Formula; Space group; System; Method; Result
zirconium titanium molybdenum nitride (ZrTiMo2N2); Pm; -; r2SCAN meta-GGA; volume per atom 12.9 Å3/atom
NbRh5 intermetallic; Cmmm; -1.2% biaxial strain in the (001) plane; PET-OMAD-S (machine-learned potential); volume per atom 13.8 Å3/atom
MgTlInZnF6; F-43m; -; DFT-LDA; calculated E_g 2.78 eV
CdAlSbSe; R3m; -; DFT-LDA; frequency of the lowest Γ-point optical mode (negative values denote imaginary frequencies) 42.30 cm-1